According to ωB97M-V/SMD//B3LYP-D4, aqueous-phase Si–O bond cleavage by H2O, aided by H3PO4, in the SiO_xN_y model cluster Si(OSiH3)2(NH2)-OSiH3 (3 further explicit waters, etchant at 1 mol/L, associative path) (remark: this method missed its lab check; the change with temperature is unreliable) has an overall free-energy barrier ΔG‡ (80 °C, largest climb from the reactants or any earlier minimum) of 42.5 kJ mol⁻¹, a log10 of the Eyring rate constant per bond (s⁻¹) at 80 °C and 1 M etchant of 6.6, an overall free-energy barrier ΔG‡ (160 °C, largest climb from the reactants or any earlier minimum) of 59.8 kJ mol⁻¹ and a log10 of the Eyring rate constant per bond (s⁻¹) at 160 °C and 1 M etchant of 5.7.